Computed values

* polar orthorhombic (Pca21) Hf$_{0.5}$Zr$_{0.5}$O$_2$ with Ge on 6.25% of the cation sites and Ce on 6.25% of the cation sites, 0 GPa, Hf$_{14}$Zr$_{14}$Ge$_2$Ce$_2$O$_{64}$ quasirandom supercell, single configuration, single domain, 1-axis on the long axis, 3-axis on the polarization vector as defined from cubic fluorite: DFT (LDA) (remark: not checked against measurements) d33,f piezo coefficient of a clamped thin film (c-axis direction) -5.44 pm/V
* wurtzite ZnO doped with 8.33% Cd on the cation sites, single-domain (0001) epitaxial film, -2% biaxial strain, alloy modeled by one Zn$_{44}$Cd$_4$O$_{48}$ SQS: DFT-r2SCAN (remark: the same calculation in r2SCAN+rVV10 missed its lab check) d$_{33}$,f along the film normal 4.29 pm/V